Compound & Symmetry & Case & Theory & Remark & Result \\
\hline
HfSnO4 & Cmmm & uniaxial strain ε = +0.5% along [001] & PBE & - & lowest zone-centre optic mode frequency (negative when imaginary) 116.3 1/cm \\
CoPtCu6 & P-6m2 & - & MACE-MPA-0 (machine-learned potential) & - & volume per atom 12.5 A^3/atom \\
In2BSb2As & Imm2 & - & PET-MAD-S 1.6 (machine-learned potential) & - & G_VRH 26.34 GPa; E_VRH 68.35 GPa \\
ZrMoSe4 & P-6m2 & - & GFN1-xTB (tight binding) & doubtful: it relaxed to a cell whose proportions differ from the given one's by over 8% & incompressibility 45 GPa \\
Ga7N3As3P & R3m & - & MACE-MPA-0 (machine-learned potential) & - & lowest zone-centre optic mode frequency (negative when imaginary) 35.26 1/cm \\
ordered Sn0.5Si0.5O2 & P21 & uniaxial strain ε = +3.6% along [100] & AM05 & - & electron band mass 0.56 m_0 \\
Y3GaN4 & R-3m & in the Y3ScN4 lattice & r2SCAN & - & theoretical lowest direct band-gap energy E_dir 1.731 eV \\
Na2PdAgF6 & Fm-3m & - & PET-MAD-S 1.6 (machine-learned potential) & - & volume per atom 15.3 A^3/atom \\
TiGe & P63/mmc & started as NiAs type & PBEsol & doubtful & N(E) within ~0.2 eV of EF 0.468 states/eV per atom \\
ordered Ga0.625Al0.375S & P3m1 & in the Ga5Al3Se8 lattice & PBE0@PBE & - & theoretical VBM–CBM gap 2.54 eV \\
Cu2FeSiTe4 & Fmm2 & +0.8% isotropic strain within the (001) plane & PBEsol & - & theoretical VBM–CBM gap 0.00 eV \\
Ag5BiS4 & Cmc21 & - & MACE-MPA-0 (machine-learned potential) & - & formation enthalpy -0.12 eV atom⁻¹ \\
wurtzite MgO & P63mc & - & SCAN & - & energy relative to the rock-salt phase 115.0 meV atom⁻¹ \\
Na3NbS4 & P-43m & - & WC & doubtful & direction-averaged hole mass mh (harmonic mean) 4.092 m_0 \\
CaAgGaSb2 & P3m1 & +2% isotropic strain within the (0001) plane & PBE & - & N(E) within ~0.2 eV of EF 0.285 states/eV per atom \\
YIn2AlN4 & Pm & - & PBEsol & - & direction-averaged hole mass mh (harmonic mean) 1.520 m_0 \\
BaAl2HfO6 & P4/mmm & - & PBEsol & - & lattice parameter a 3.727 Å; unit-cell parameter c 7.428 Å; mass density 7.497 g cm⁻³; ⟨dNN⟩ 1.989 Å \\
ScTaO4 & P-4m2 & at 2 GPa & CHGNet 0.3.0 (machine-learned potential) & - & volume per atom 10.7 A^3/atom \\
WRuO4 & Cmmm & -2.25% isotropic strain within the (100) plane & r2SCAN & - & volume per atom 10.5 A^3/atom \\
GeZnSi2O6 & R3 & - & SevenNet-l3i5 (machine-learned potential) & doubtful: it relaxed to a cell whose proportions differ from the given one's by over 8% & G_VRH 21.15 GPa; E_VRH 53.60 GPa; c11 225.6 GPa; c12 79.45 GPa; c13 3.04 GPa; c33 6.81 GPa \\
CsLuS2 & R-3m & - & PBEsol & - & static dielectric constant κ 13.0 \\
rhombohedral RbGeI3 & R3m & - & mBJ & - & electron band mass 0.28 m_0 \\
ZrTiSnSe6 & - & isolated sheet & r2SCAN & - & lattice parameter a 3.746 Å; lattice parameter b 19.63 Å; ⟨dNN⟩ 2.608 Å; z_max − z_min of the atomic positions 3.286 Å; d_min(Se–first shell) 2.495 Å; longest Se bond length in the first coordination shell 2.820 Å \\
Ga5P2Bi3 & Imm2 & -1.5% isotropic strain within the (100) plane & PBE & - & lattice parameter a 4.306 Å; lattice parameter b 21.32 Å; unit-cell parameter c 5.936 Å; mass density 6.324 g cm⁻³; ⟨dNN⟩ 2.517 Å; d_min(Bi–first shell) 2.711 Å \\